DFT results

With TASK, we obtain for a (110)-cut slab of Ba2AuP (barium gold phosphide) (≈8-Å-thick layer, indices in the ordered crystal's lattice basis) an IP of 2.54 eV.